Computed values

* rock salt Al0.67Sc0.33N with Mg on 2.08% of the cation sites and Si on 2.08% of the cation sites, stress-free, one quasi-random Al30Sc16SiMgN48 cell: LDA (remark: the same calculation in r2SCAN+rVV10 missed its lab check) E − E$_{wz}$ 9.1 meV per formula unit